DFT results

We ran PBE0-D3(BJ) on r2SCAN+rVV10 geometries on the reaction Si-O + HBr → Si-Br + H-O of one molecule with one Si-O bond in P-doped amorphous SiO2 (PSG) with eight Si atoms for every P atom (simulation cell Si32P4O74) (at one Si–O–Si linkage of 137°, 1.63 Å breaking bond selected for a low-energy final state, target Si bonded to 4 O, leaving O to 2 Si) (remark: the glass is a bond-switching model) and found that its calculated gamma-point energy gap of the simulation cell before exposure to the molecule is 7.93 eV, its calculated Γ-point electronic gap of the cell in the initial state (molecule in place, not yet reacted) is 7.38 eV, its calculated band gap Eg at Γ for the transition structure is 5.80 eV and its calculated Eg(Γ) of the product cell is 7.42 eV. When the reaction Si-H + CH3OH → Si-OCH3 + H2 of one molecule with one Si-H bond in a-SiCN:H (39 at.% H, Si36N22C28H54) (one typical bond, r(Si–H) = 1.5 Å, CN(attacked Si) = 1 H + 1 N + 2 C, CN(leaving H) = 1 Si) is calculated with r2SCAN+rVV10 (remark: the glass is a bond-switching model), the calculated gamma-point energy gap of the simulation cell before exposure to the molecule is 3.94 eV, the calculated Γ-point electronic gap of the cell in the initial state (molecule in place, not yet reacted) is 3.99 eV, the calculated band gap Eg at Γ for the transition structure is 3.92 eV and the calculated Eg(Γ) of the product cell is 3.94 eV. We ran r2SCAN+rVV10 on the reaction B-C + H2O → B-OH + H-C of one molecule with one B-C bond in SiBCN glass (H atomic fraction 8%, model stoichiometry Si28B24N54C8H10) (at one 1.64 Å bond picked for a low transition state and for a low product, with the attacked B bonded to 1 N and 2 C, and the leaving C to 2 B and 2 Si at angles of 91°, 117° and 121° to the bond) (remark: the glass is a bond-switching model; this glass's gap and easiest reactions may be those of defects) and found that its calculated gamma-point energy gap of the simulation cell before exposure to the molecule is 2.25 eV. When the reaction Zn-O + HF → Zn-F + H-O of one molecule with one Zn-O bond in InGaZnO4 (amorphous) (single representative site, bond length 2.08 Å, nearest neighbors 5 O for the attacked Zn and 3 Zn and 1 In for the leaving O, whose other bonds lie at 86°, 110° and 116° to the breaking bond) is calculated with PBE0-D3(BJ) on r2SCAN+rVV10 geometries (remark: a learned potential made the glass), the calculated gamma-point energy gap of the simulation cell before exposure to the molecule is 3.24 eV. When the reaction Si-N + HCl → Si-Cl + H-N of one molecule with one Si-N bond in SiOCN glass (H atomic fraction 11%, model stoichiometry Si40O40N18C10H14) (for a single 1.72 Å bond selected for its low transition-state energy, attacked Si coordinated by 1 O and 3 N, leaving N by 1 H and 2 Si at 116° and 116° to that bond) is calculated with PBE0-D3(BJ) on r2SCAN+rVV10 geometries (remark: the glass is a bond-switching model; the attacked bond doesn't fully break), the calculated Eg(Γ) of the product cell is 6.09 eV. When the reaction Si-CH3 + HCl → Si-Cl + CH4 of one molecule with one Si-CH3 bond in amorphous hydrogenated silicon carbide (a-SiC:H) containing 42 at.% hydrogen (Si40C44H60 model) (at one 1.89 Å bond picked for a low product, with the attacked Si bonded to 4 C, and the leaving C to 3 H and 1 Si at angles of 104°, 109° and 122° to the bond) is calculated with PBE0-D3(BJ) on r2SCAN+rVV10 geometries (remark: the glass is a bond-switching model; the highest of 2 saddles), the calculated band gap Eg at Γ for the transition structure is 4.33 eV. When the reaction P-O + H2 → P-H + H-O of one molecule with one P-O bond in borophosphosilicate glass with three B and two P to 14 Si (modelled as Si28B6P4O75) (at one 1.56 Å bond picked as typical, with the attacked P bonded to 4 O, and the leaving O to 1 P and 1 Si at an angle of 143° to the bond) is calculated with PBE0-D3(BJ) on r2SCAN+rVV10 geometries (remark: the glass is a bond-switching model), the calculated gamma-point energy gap of the simulation cell before exposure to the molecule is 7.73 eV, the calculated Γ-point electronic gap of the cell in the initial state (molecule in place, not yet reacted) is 7.82 eV and the calculated Eg(Γ) of the product cell is 7.80 eV. When the reaction Si-N + H2 → Si-H + H-N of one molecule with one Si-N bond in amorphous silicon nitride with excess silicon and 13 at.% incorporated H (SiN:H, simulated as Si52N56H16) (single site chosen for low TS energy: bond length 1.79 Å, attacked Si bound to 2 N and 2 Si, leaving N bound to 3 Si, Si–N–Si angles of 112° and 115° to the reacting bond) is calculated with PBE0-D3(BJ) on r2SCAN+rVV10 geometries (remark: the glass is a bond-switching model), the calculated gamma-point energy gap of the simulation cell before exposure to the molecule is 3.99 eV and the calculated Γ-point electronic gap of the cell in the initial state (molecule in place, not yet reacted) is 4.05 eV. We ran r2SCAN+rVV10 on the reaction Y-O + H2O → Y-OH + H-O of one molecule with one Y-O bond in Y2O3 (amorphous) (at one 2.27 Å bond picked for a low product and as typical, with the attacked Y bonded to 7 O, and the leaving O to 4 Y at angles of 93°, 123° and 133° to the bond) (remark: a learned potential made the glass; the attacked bond doesn't fully break) and found that its calculated band gap Eg at Γ for the transition structure is 4.14 eV and its calculated Eg(Γ) of the product cell is 4.21 eV. We ran PBE0-D3(BJ) on r2SCAN+rVV10 geometries on the reaction Si-N + CH3OH → Si-OCH3 + H-N of one molecule with one Si-N bond in hydrogenated amorphous silicon nitride (SiN:H) with 20% H (modelled as Si44N62H26) (at one 1.79 Å bond picked for a low transition state, with the attacked Si bonded to 1 H and 3 N, and the leaving N to 1 H and 2 Si at angles of 119° and 126° to the bond) (remark: the glass is a bond-switching model) and found that its calculated gamma-point energy gap of the simulation cell before exposure to the molecule is 6.19 eV, its calculated Γ-point electronic gap of the cell in the initial state (molecule in place, not yet reacted) is 6.09 eV, its calculated band gap Eg at Γ for the transition structure is 6.07 eV and its calculated Eg(Γ) of the product cell is 6.00 eV. When the reaction Si-O + H2O → Si-OH + H-O of one molecule with one Si-O bond in Y2Si2O7 (amorphous) (breaking one 1.7 Å bond picked to give a low-energy product, where the target Si has 4 bonds to O and the outgoing O has 2 to Si and 1 to Y, the breaking one meeting the others at 128° and 139°) is calculated with PBE0-D3(BJ) on r2SCAN+rVV10 geometries (remark: a learned potential made the glass), the calculated gamma-point energy gap of the simulation cell before exposure to the molecule is 6.87 eV, the calculated Γ-point electronic gap of the cell in the initial state (molecule in place, not yet reacted) is 6.84 eV and the calculated Eg(Γ) of the product cell is 6.77 eV. When the reaction Si-O + HBr → Si-Br + H-O of one molecule with one Si-O bond in Si27C18O45H54 model of porous organosilicate glass (SiCOH) with two methyls for every three silicon atoms (for one representative 1.62 Å Si–O bond, attacked Si coordinated by 3 O and 1 C, leaving O by 2 Si, Si–O–Si angle 141°) is calculated with PBE0-D3(BJ) on r2SCAN+rVV10 geometries (remark: the glass is a bond-switching model), the calculated gamma-point energy gap of the simulation cell before exposure to the molecule is 7.82 eV, the calculated Γ-point electronic gap of the cell in the initial state (molecule in place, not yet reacted) is 7.40 eV, the calculated band gap Eg at Γ for the transition structure is 6.68 eV and the calculated Eg(Γ) of the product cell is 7.44 eV.